DFT results

NaAgBr2 (P3m1) by PET-MAD-S 1.6 (machine-learned potential) => lowest optical phonon at the zone centre (negative if imaginary) 26.27 cm⁻¹
Al5P3As2 (I-4m2) by PBEsol+D3(BJ) => lowest optical phonon at the zone centre (negative if imaginary) 76.93 cm⁻¹
C (Fd-3m), +3% biaxial strain in the (001) plane, other dimensions held by DFT (PBEsol) => lowest optical phonon at the zone centre (negative if imaginary) 1221 cm⁻¹, mean electronic relative permittivity 5.975, long-wavelength refractive index (mean over directions) 2.444, birefringence (extraordinary less ordinary index) -0.070; vs measured: unstrained C (diamond, Fd-3m): electronic permittivity = 5.7 (square of refractive index), refractive index = 2.42 (at 514.5 nm); unstrained C (graphite, P63/mmc): size of the birefringence = 0.5 (single crystal)
Pb2InNbO6 (Amm2) by DFT (r2SCAN) => lowest optical phonon at the zone centre (negative if imaginary) 47.82 cm⁻¹
HfZr4CN4 (R3m) by PET-MAD-S 1.6 (machine-learned potential) => lowest optical phonon at the zone centre (negative if imaginary) 86.72 cm⁻¹
GaAl2BN4 (Cm) by PET-OMat-S (machine-learned potential) => lowest optical phonon at the zone centre (negative if imaginary) 82.68 cm⁻¹
Ni7Si4 (P-6m2) by DFT (PBEsol) => lowest optical phonon at the zone centre (negative if imaginary) 66.01 cm⁻¹
ScInN2 (P-3m1), +1.2% uniaxial strain along [0001] by DFT (PBE) => lowest optical phonon at the zone centre (negative if imaginary) 70.40 cm⁻¹
Ag3Au (Pm-3m), constrained to the Ag3In lattice by optB88-vdW => lowest optical phonon at the zone centre (negative if imaginary) 83.59 cm⁻¹
cubic perovskite CsPbBr3, shear strain of +3.6% between the [110] and [001] directions by PBE+D3 => lowest optical phonon at the zone centre (negative if imaginary) 30.47 cm⁻¹
MgZn3O4 (Amm2) by DFT (PBE) => lowest optical phonon at the zone centre (negative if imaginary) 63.34 cm⁻¹
TaNbP2 (P3m1) by PET-MAD-S 1.6 (machine-learned potential) => lowest optical phonon at the zone centre (negative if imaginary) -70.00 cm⁻¹